Simulation summary

The (101) surface of BaInAlTe4 (P4/nbm) (8.1 Å film) was studied in SevenNet-l3i5 (machine-learned potential), where its surface formation energy equals 0.35 J m-2.
Within SCAN+rVV10, substitutional zirconium on the tantalum site (Zr_Ta) in anti-CdI2-type ditantalum carbide (substitution level 1/18) (remark: doubtful: it includes the strain energy of another functional's geometry) is found to have a substitution energy E_sub of 0.06 eV.
Within DFT-HSE06, Ti2NbGe2 (P4/mbm) is found to have a theoretical band gap of 0.00 eV.
Within DFT (LDA), GaAlSeS (P3m1) is found to have a formation energy of -0.77 eV per atom.
Se substituting for S (site 1 of 2) in Mg5MnS6 (C2/m) (16.7% Se) was studied in DFT-HSE06, where its cell length a equals 6.424 Å, its b equals 11.13 Å, its unit-cell parameter c equals 6.422 Å, its average distance from the dopant site to its 6 nearest neighbors equals 2.678 Å and its relative variation of the volume per atom equals 2.689 %.
an orthorhombic Y2PdGe(010) slab (Amm2, no. 38) (3.9 Å slab) was studied in DFT-HSE06 (remark: doubtful: it includes the strain energy of another functional's geometry), where its surface formation energy equals 1.29 J m-2.
Substitutional sulfur on the tellurium site (S_Te) (site 1 of 3) in monoclinic Sc4SiTe3 (P2/c, no. 13) (substitution level 1/12) was studied in TM, where its density of states within about 0.4 eV of the Fermi energy equals 0.453 states/eV per atom.
Within r2SCAN+SOC, a tetragonal BaIr2GaSn(100) slab (P4/nmm, no. 129) (8.9 Å slab) is found to have a density of states within about 0.2 eV of the Fermi energy of 0.514 states/eV per atom.
A neutral indium monovacancy (V_In) in tetragonal AuAgIn (I4mm, no. 107) (27-atom cell, μi = μi(pure element)) was studied in DFT-r2SCAN, where its formation energy equals 0.64 eV.
Within DFT-HSE06, a (001) film of Ba2Sr2Zn (about 13 Å thick (on the ordered crystal's own axes), with La for the outermost Sr) is found to have an E_vac − EF of 2.60 eV.
Within SG4, an orthorhombic V5Ru6Zn(010) slab (Cmmm, no. 65) (18.9 Å slab) is found to have a density of states within about 0.2 eV of the Fermi energy of 0.930 states/eV per atom.
Within r2SCAN+SOC, substitutional bismuth on the tungsten site (Bi_W) in orthorhombic tungsten diphosphide (substitution level 1/12) (remark: doubtful: it includes the strain energy of another functional's geometry) is found to have a substitution energy E_sub of 5.60 eV.
Within DFT-HSE06, orthorhombic SrPtSn3 (Fmm2, no. 42) is found to have a density of states within about 0.4 eV of the Fermi energy of 0.308 states/eV per atom.
Substitutional sulfur on the oxygen site (S_O) in tetragonal Cs2OsO2F4 (I4/mmm, no. 139) (substitution level 1/8) was studied in DFT-r2SCAN, where its substitution energy E_sub equals 2.36 eV.
hexagonal ordered Hf0.5Ti0.5Te (P-62m, no. 189) was studied in DFT-HSE06, where its theoretical band gap equals 0.00 eV.
Within DFT-r2SCAN, a neutral scandium-on-indium antisite (Sc_In) in hexagonal Sc10In3Te3 (P-62m, no. 189) (32-atom cell, μi = μi(pure element)) is found to have a formation energy of 2.38 eV.
Within HSEsol, an orthorhombic Ca2MgO3(001) slab (Immm, no. 71) (9.8 Å slab) is found to have a CBM depth below vacuum of 0.94 eV.
Within DFT-r2SCAN, the (11-20) surface of V2PdAgS4 (P-3m1) (4.7 Å film) is found to have a surface formation energy of 1.05 J m-2.
Substitutional manganese on the hafnium site (Mn_Hf) in hexagonal hafnium diboride (substitution level 1/8) was studied in DFT-r2SCAN, where its substitution energy E_sub equals 2.95 eV.
monoclinic CdBe2Se3 (Cc, no. 9) was studied in DFT-PBEsol, where its direction-averaged hole mass mh (harmonic mean) equals 0.403 mₑ.
A neutral palladium monovacancy (V_Pd) (site 2 of 5) in tetragonal Pd12Ag3Cu (P4/mmm, no. 123) (32 atoms per supercell) was studied in r2SCAN+D3(BJ)-ATM, where its density of states within about 0.4 eV of the Fermi energy equals 0.910 states/eV per atom.
Substitutional sulfur on the boron site (S_B) in orthorhombic MoAlB4 (Immm, no. 71) (substitution level 1/16) was studied in DFT-r2SCAN, where its substitution energy E_sub equals 3.75 eV.
Within r2SCAN-L, tetragonal Cs2TlVSe4 (I-42m, no. 121) (remark: doubtful: it includes the strain energy of another functional's geometry) is found to have a formation energy of -1.04 eV per atom.
Within PBEsol+U, neutral interstitial uranium (U_i) in monoclinic UCd2O5 (C2/c, no. 15) (32 atoms per supercell) (remark: doubtful) is found to have a theoretical maximum bandgap in the neighbourhood of the Fermi energy of 1.033 eV.
Within DFT-PBEsol, a neutral Cd vacancy (site 2 of 3) in Pb3Cd3S5Se (P1) (24-atom cell) is found to have a theoretical maximum bandgap in the neighbourhood of the Fermi energy of 0.850 eV and a theoretical highest occupied to lowest unoccupied eigenvalue gap of 0.000 eV.
rhombohedral Sb4SiSe2S6 (R3m, no. 160) was studied in DFT-HSE06, where its formation energy equals -0.30 eV per atom.
Substitutional iridium on the gold site (Ir_Au) in A15 Ta3Au (substitution level 1/8) was studied in BLYP (remark: doubtful: it includes the strain energy of another functional's geometry), where its substitution energy E_sub equals -2.05 eV.
Within DFT-HSE06, a rhombohedral Zr6Mn7(10-11) slab (R-3m, no. 166) (12.5 Å slab) (remark: doubtful: it includes the strain energy of another functional's geometry) is found to have a surface formation energy of 2.22 J m-2.
tetragonal Al2BP2As (I-4m2, no. 119) was studied in rSCAN (remark: doubtful: it includes the strain energy of another functional's geometry), where its formation energy equals -0.36 eV per atom.
A neutral phosphorus monovacancy (V_P) in tetragonal BaAg6P2 (P4/mmm, no. 123) (36 atoms per supercell) was studied in DFT-PBEsol, where its density of states within about 0.4 eV of the Fermi energy equals 0.284 states/eV per atom.
Within HSEsol, a tetragonal In2GaP2As(100) slab (I-4m2, no. 119) (8.2 Å slab) is found to have a theoretical band gap of 1.62 eV.
Within N12, substitutional niobium on the copper site (Nb_Cu) in infinite-layer CaCuO2 (substitution level 1/8) is found to have a density of states within about 0.4 eV of the Fermi energy of 0.203 states/eV per atom.